{"formula": "MgYNi2Ga2", "sg": "C2/m", "xc": "r2SCAN meta-GGA", "unit-cell edge length a [angstrom]": 7.206, "b-axis lattice constant [angstrom]": 4.157, "length of lattice vector c [angstrom]": 6.652, "volumetric mass density [g/cm³]": 6.168, "mean NN distance [angstrom]": 2.566, "average distance between Y and its 14 nearest neighbours [angstrom]": 3.165}
{"formula": "monoclinic Ba2Ca2Ag3AuBi4", "sg": "#8", "xc": "PET-OMat-S (machine-learned potential)", "polycrystalline shear wave velocity [km s⁻¹]": 1.484, "Debye temperature (elastic) [K]": 157.6}
{"formula": "monoclinic Mg2LaTaO6", "sg": "#12", "xc": "DSH", "theoretical band gap [eV]": 5.88}
{"formula": "triclinic LuAlBr5Cl", "sg": "#1", "xc": "HSE06+D3", "maximum phonon frequency at Γ (simulation cell) [1/cm]": 329.3, "LuAlCl6–LuAlBr6 mixing energy (C2 endmembers as reference) [meV per atom]": 1.030}
{"formula": "monoclinic ordered AlSe0.5S0.5", "sg": "#8", "xc": "r²SCAN0", "theoretical Eg^dir [eV]": 4.058}
{"formula": "orthorhombic Y2Ni2Ga", "sg": "#71", "case": "ε_biax = +0.75% in the (001) plane", "xc": "HSE06 hybrid DFT", "atomic volume [Å3/atom]": 18.6}
{"formula": "cubic Cr2Pt", "sg": "#227", "xc": "DFT-LDA", "remark": "without LO-TO splitting", "highest-frequency Γ mode without LO–TO splitting [1/cm]": 300}
{"formula": "orthorhombic K2CuI", "sg": "#63", "xc": "DFT-LDA", "formation enthalpy [eV per atom]": -0.66}
{"formula": "rhombohedral La2CoGa", "sg": "#160", "xc": "HSE06 hybrid DFT", "formation enthalpy [eV per atom]": -0.15}
{"formula": "YMn2O6", "sg": "P-31m", "xc": "r2SCAN meta-GGA", "formation enthalpy [eV per atom]": -2.43}
{"formula": "Na2ZnSiS2Se2", "sg": "Fmm2", "case": "+2.4% biaxial strain in the (010) plane", "xc": "HSE06 hybrid DFT", "theoretical band gap [eV]": 2.08}
{"formula": "tetragonal LaAgGa6", "sg": "#123", "xc": "optB88-vdW", "mean density of states in a window of roughly ±0.2 eV centred on EF [states/eV per atom]": 0.268}